First-principles data

BLYP+D3 gives CClN (I4mm) (at 4.5 GPa) an average electron effective mass of 1.10 m₀.

r2SCAN predicts that MoCu3RuNi3 (Amm2) has a total magnetic moment per atom of 0.3 Bohr magnetons per atom.

When unstrained SiC (phase not stated) is measured, the electron mass is 0.6 m_e. GFN1-xTB (tight binding) gives silicon carbide (SiC) (P3m1) (-2% biaxial strain in the (11-20) plane) an average electron effective mass of 0.61 m₀.

PBEsol gives ZrFeS2 (Pmma) (remark: not the ground state) an E_form of -1.0 eV atom⁻¹.

HSE06 gives RaSrCaFeS6 (F-43m) (spins alternating (111) planes) a theoretical bandgap of 0.0 eV.

r2SCAN gives KHf2PbS6 (C2/c) a mean first-shell distance at the S site of 2.602 Å.

SevenNet-l3i5 (machine-learned potential) gives UWN4 (P4/mmm) (+1% biaxial strain in the (001) plane) an E_strain of 3.557 meV/atom and a mean biaxial stress (tension positive) of 5.232 GPa.

r2SCAN predicts that Cu3AgCd2Si2S8 (C2) has an E_form of -0.6 eV atom⁻¹.

PBEsol+DMFT predicts that MgMn2NbO6 (P1) has a maximum dynamically screened moment of a d shell in the paramagnetic state of 4.805 Bohr magnetons and a largest instantaneous d-shell magnetic moment of 4.825 Bohr magnetons.

PBEsol gives TaZn3 (I4/mmm) a B0 of 140 GPa.

HSE06 predicts that Ti4CuTe8 (F-43m) has a density of states within about 0.4 eV of the Fermi energy of 0.475 states/eV per atom.

rev-vdW-DF2 predicts that BaPbI (R-3m) has a lowest optical phonon frequency at Γ (imaginary shown as negative) of 36.62 1/cm.

MACE-MPA-0 (machine-learned potential) gives Nb2IrGe2 (P4/mbm) a lowest optical phonon frequency at Γ (imaginary shown as negative) of 31.76 1/cm.

MACE-MPA-0 (machine-learned potential) gives MoCo2CuAl4 (R-3m) a B0 of 167 GPa.

BLYP+D3(BJ) gives Al3Ga3S6TeSe2 (Cm) (+2% biaxial strain in the (001) plane) (remark: doubtful) an average electron effective mass of 0.29 m₀.

HSE06 predicts that Ag2CdSiS3Te (Cm) has an average electron effective mass of 0.19 m₀.